Formula; Space group; Functional; r2SCAN superconducting critical temperature from the anisotropic Eliashberg equations [K]
Zr2Sb; I4/mmm; anisotropic Eliashberg theory in r²SCAN; 0.6
Nb3Au2; I4/mmm; anisotropic Eliashberg theory in r²SCAN; 1.3
scandium monocarbide; Pnma; anisotropic Eliashberg theory in r²SCAN; 1.2
ScPt₇Ge₂; I4/mmm; anisotropic Eliashberg theory in r²SCAN; 0.0
TiCu₄Ag; F4̄3m; anisotropic Eliashberg theory in r²SCAN; 5.1
Ho₃Tl₄; R3̄; anisotropic Eliashberg theory in r²SCAN; 2.9
ScTi4N5; C2/m; anisotropic Eliashberg theory in r²SCAN; 6.3
Hf₄N₃; C2/m; anisotropic Eliashberg theory in r²SCAN; 1.4
HfW₇; P4/mmm; anisotropic Eliashberg theory in r²SCAN; 0.0
Rh8Ir; I4/mmm; anisotropic Eliashberg theory in r²SCAN; 0.6
PmHg₂Te; Cmcm; anisotropic Eliashberg theory in r²SCAN; 2.0
Hf₈C₃N₂; C2/m; anisotropic Eliashberg theory in r²SCAN; 0.1
MgZr₄N₅; I4/m; anisotropic Eliashberg theory in r²SCAN; 3.2
Hf₃CSb; Cmcm; anisotropic Eliashberg theory in r²SCAN; 0.2
Ta₃Mo; Immm; anisotropic Eliashberg theory in r²SCAN; 2.1
La₂PtGe; P2₁/m; anisotropic Eliashberg theory in r²SCAN; 0.0